Compound & Space group & System & Method & Remark & Work function Φ [eV] \\
\hline
ZrTiNTe₂ & R3m, No. 160 & 2D form, 2L & DFT-LDA & doubtful & 4.70 \\